Pb2MgS3 (space group P-3m1); DFT (PBEsol); elastic constant C13 49.74 GPa; elastic constant C33 104.8 GPa; elastic constant C44 45.85 GPa; Poisson's ratio (Hill average) 0.285; longitudinal speed of sound in a polycrystal 4.105 km/s; transverse speed of sound in a polycrystal 2.250 km/s
Cs1 F6 Na1 Se1 (space group P312, No. 149); DFT (PBEsol); elastic constant C13 13.50 GPa; elastic constant C33 26.08 GPa; elastic constant C44 9.80 GPa; Poisson's ratio (Hill average) 0.331; longitudinal speed of sound in a polycrystal 3.080 km/s; transverse speed of sound in a polycrystal 1.549 km/s
Ba2 Bi1 Li2 Sb1 (space group P6̄m2, No. 187); optB88-vdW; elastic constant C13 18.93 GPa; elastic constant C33 43.57 GPa; elastic constant C44 26.22 GPa; Poisson's ratio (Hill average) 0.190; longitudinal speed of sound in a polycrystal 3.458 km/s; transverse speed of sound in a polycrystal 2.139 km/s
Au1 H5 Na2 (space group I4mm, No. 107); DFT (PBEsol); elastic constant C13 13.39 GPa; elastic constant C33 34.48 GPa; elastic constant C44 13.09 GPa; Poisson's ratio (Hill average) 0.246; longitudinal speed of sound in a polycrystal 2.992 km/s; transverse speed of sound in a polycrystal 1.736 km/s
Y2AuCu (space group P4/mmm); DFT (PBEsol); elastic constant C13 67.74 GPa; elastic constant C33 132.0 GPa; elastic constant C44 40.04 GPa; Drude plasma energy (mean over directions) 4.898 eV; Drude plasma energy (in the basal plane) 4.740 eV; Drude plasma energy (along c) 5.199 eV
Be3 S3 Se1 Zn1 (space group R3m, No. 160); DFT (PBEsol); elastic constant C13 43.40 GPa; elastic constant C33 188.4 GPa; elastic constant C44 44.14 GPa; Poisson's ratio (Hill average) 0.254; longitudinal speed of sound in a polycrystal 6.647 km/s; transverse speed of sound in a polycrystal 3.819 km/s
BaAuZn2 (space group R3m); DFT (PBEsol); elastic constant C13 23.43 GPa; elastic constant C33 68.47 GPa; elastic constant C44 7.70 GPa; Drude plasma energy (mean over directions) 5.021 eV; Drude plasma energy (in the basal plane) 5.695 eV; Drude plasma energy (along c) 3.281 eV
Ga2 In1 Lu1 N4 (space group P3m1, No. 156); DFT (PBEsol); elastic constant C13 96.91 GPa; elastic constant C33 271.5 GPa; elastic constant C44 37.11 GPa; Poisson's ratio (Hill average) 0.334; longitudinal speed of sound in a polycrystal 5.492 km/s; transverse speed of sound in a polycrystal 2.745 km/s
Au1 Ga1 Se2 (space group P4₂/m, No. 84); DFT (LDA); elastic constant C13 8.86 GPa; elastic constant C33 59.08 GPa; elastic constant C44 3.40 GPa; Poisson's ratio (Hill average) 0.325; longitudinal speed of sound in a polycrystal 1.981 km/s; transverse speed of sound in a polycrystal 1.008 km/s
ordered ScAl₀.₅Ga₀.₅ (space group P4/mmm, No. 123); DFT (PBEsol); elastic constant C13 73.88 GPa; elastic constant C33 97.72 GPa; elastic constant C44 84.65 GPa; Drude plasma energy (mean over directions) 3.600 eV; Drude plasma energy (in the basal plane) 3.588 eV; Drude plasma energy (along c) 3.624 eV
Pb1 S4 Sr3 (space group P4/mmm, No. 123); DFT (PBEsol); elastic constant C13 18.51 GPa; elastic constant C33 126.8 GPa; elastic constant C44 21.67 GPa; Poisson's ratio (Hill average) 0.253; longitudinal speed of sound in a polycrystal 4.581 km/s; transverse speed of sound in a polycrystal 2.635 km/s
F6 Hf1 Rb1 Tl1 (space group P312, No. 149); vdW-DF3-opt2; elastic constant C13 12.55 GPa; elastic constant C33 15.28 GPa; elastic constant C44 8.44 GPa; Poisson's ratio (Hill average) 0.340; longitudinal speed of sound in a polycrystal 2.386 km/s; transverse speed of sound in a polycrystal 1.175 km/s
Al1 Ca1 In1 Te4 (space group P4/nbm, No. 125); DFT (PBEsol); elastic constant C13 14.03 GPa; elastic constant C33 71.01 GPa; elastic constant C44 15.02 GPa; Poisson's ratio (Hill average) 0.266; longitudinal speed of sound in a polycrystal 3.074 km/s; transverse speed of sound in a polycrystal 1.735 km/s
PdAuZn (space group I4mm); hybrid DFT (HSE06); elastic constant C13 132.4 GPa; elastic constant C33 160.8 GPa; elastic constant C44 69.19 GPa; Poisson's ratio (Hill average) 0.397; longitudinal speed of sound in a polycrystal 3.696 km/s; transverse speed of sound in a polycrystal 1.525 km/s
As1 B4 P2 Sb1 (space group P4̄m2, No. 115); GFN1-xTB (tight binding); elastic constant C13 86.84 GPa; elastic constant C33 265.2 GPa; elastic constant C44 130.7 GPa; Poisson's ratio (Hill average) 0.192; Vickers hardness (empirical estimate) 17.27 GPa; longitudinal speed of sound in a polycrystal 7.987 km/s
Ga1 Ge1 P1 (space group P3m1, No. 156); DFT (PBEsol); elastic constant C13 34.22 GPa; elastic constant C33 167.4 GPa; elastic constant C44 45.72 GPa; Poisson's ratio (Hill average) 0.228; Vickers hardness (empirical estimate) 7.776 GPa; longitudinal speed of sound in a polycrystal 5.663 km/s
Ca2 O3 Sr1 (space group P3̄m1, No. 164); DFT (r2SCAN); elastic constant C13 61.80 GPa; elastic constant C33 202.7 GPa; elastic constant C44 76.39 GPa; Poisson's ratio (Hill average) 0.226; longitudinal speed of sound in a polycrystal 7.151 km/s; transverse speed of sound in a polycrystal 4.256 km/s
Se2 Sr3 Te1 (space group P3̄m1, No. 164); DFT (LDA); elastic constant C13 33.15 GPa; elastic constant C33 72.13 GPa; elastic constant C44 38.89 GPa; Poisson's ratio (Hill average) 0.244; longitudinal speed of sound in a polycrystal 4.122 km/s; transverse speed of sound in a polycrystal 2.397 km/s
Au1 Pt1 (space group R3̄m, No. 166); DFT (PBEsol); elastic constant C13 179.2 GPa; elastic constant C33 314.9 GPa; elastic constant C44 36.71 GPa; Poisson's ratio (Hill average) 0.388; longitudinal speed of sound in a polycrystal 3.861 km/s; transverse speed of sound in a polycrystal 1.650 km/s
Fe1 O1 Pd1 Te1 (space group P4/nmm, No. 129); DFT (r2SCAN) (remark: doubtful: it relaxed to a cell whose proportions differ from the given one's by over 8%); elastic constant C13 44.24 GPa; elastic constant C33 99.48 GPa; elastic constant C44 7.55 GPa; largest spin moment on one atom 3.716 μB; Poisson's ratio (Hill average) 0.365
Nb1 Pt3 (space group I4/mmm, No. 139); DFT (PBEsol); elastic constant C13 226.6 GPa; elastic constant C33 399.1 GPa; elastic constant C44 153.9 GPa; Drude plasma energy (mean over directions) 4.695 eV; Drude plasma energy (in the basal plane) 4.622 eV; Drude plasma energy (along c) 4.836 eV
CaBi2S4 (space group R-3m); rVV10; elastic constant C13 24.60 GPa; elastic constant C33 48.60 GPa; elastic constant C44 23.13 GPa; Poisson's ratio (Hill average) 0.253
ordered Mg₀.₂₅Cd₀.₂₅Zn₀.₅O (space group I4̄2m, No. 121); DFT (PBEsol); elastic constant C13 116.5 GPa; elastic constant C33 141.7 GPa; elastic constant C44 51.55 GPa; Poisson's ratio (Hill average) 0.382; longitudinal speed of sound in a polycrystal 5.644 km/s; transverse speed of sound in a polycrystal 2.469 km/s
ordered BeCd₀.₅Zn₀.₅Te₂ (space group I4̄, No. 82); DFT (PBEsol); elastic constant C13 39.73 GPa; elastic constant C33 73.39 GPa; elastic constant C44 34.70 GPa; Poisson's ratio (Hill average) 0.279; longitudinal speed of sound in a polycrystal 3.966 km/s; transverse speed of sound in a polycrystal 2.196 km/s
Sn1 Ti1 Zn2 (space group P4/mmm, No. 123); hybrid DFT (HSE06); elastic constant C13 53.78 GPa; elastic constant C33 177.0 GPa; elastic constant C44 61.52 GPa; Poisson's ratio (Hill average) 0.246; longitudinal speed of sound in a polycrystal 5.010 km/s; transverse speed of sound in a polycrystal 2.909 km/s
NaGaGeO4 (space group I-4); DFT (PBEsol); elastic constant C13 38.28 GPa; elastic constant C33 47.59 GPa; elastic constant C44 31.58 GPa; Poisson's ratio (Hill average) 0.291; longitudinal speed of sound in a polycrystal 4.514 km/s; transverse speed of sound in a polycrystal 2.449 km/s
As4 Be1 Cd1 Si2 (space group I4̄, No. 82); DFT (PBEsol); elastic constant C13 54.63 GPa; elastic constant C33 112.7 GPa; elastic constant C44 54.52 GPa; Poisson's ratio (Hill average) 0.258; longitudinal speed of sound in a polycrystal 5.282 km/s; transverse speed of sound in a polycrystal 3.016 km/s
NaBeP (space group P4/nmm); DFT (LDA); elastic constant C13 28.58 GPa; elastic constant C33 86.83 GPa; elastic constant C44 38.72 GPa; Poisson's ratio (Hill average) 0.219; longitudinal speed of sound in a polycrystal 6.989 km/s; transverse speed of sound in a polycrystal 4.194 km/s
S1 Sb1 Sc2 (space group P6̄m2, No. 187); DFT (PBEsol); elastic constant C13 68.00 GPa; elastic constant C33 167.7 GPa; elastic constant C44 68.50 GPa; Drude plasma energy (mean over directions) 3.310 eV; Drude plasma energy (in the basal plane) 3.619 eV; Drude plasma energy (along c) 2.583 eV
O6 Pb1 Sr1 Te1 (space group P312, No. 149); DFT (PBEsol); elastic constant C13 48.43 GPa; elastic constant C33 88.53 GPa; elastic constant C44 36.38 GPa; Poisson's ratio (Hill average) 0.304; longitudinal speed of sound in a polycrystal 4.672 km/s; transverse speed of sound in a polycrystal 2.478 km/s
Ga1 Na1 O4 Sn1 (space group I4̄, No. 82); DFT (PBEsol); elastic constant C13 31.71 GPa; elastic constant C33 37.81 GPa; elastic constant C44 22.88 GPa; Poisson's ratio (Hill average) 0.303; longitudinal speed of sound in a polycrystal 3.953 km/s; transverse speed of sound in a polycrystal 2.103 km/s
C1 N2 O1 Sr2 (space group R3̄m, No. 166); DFT (PBEsol); elastic constant C13 54.32 GPa; elastic constant C33 161.8 GPa; elastic constant C44 9.07 GPa; Poisson's ratio (Hill average) 0.379; longitudinal speed of sound in a polycrystal 5.131 km/s; transverse speed of sound in a polycrystal 2.267 km/s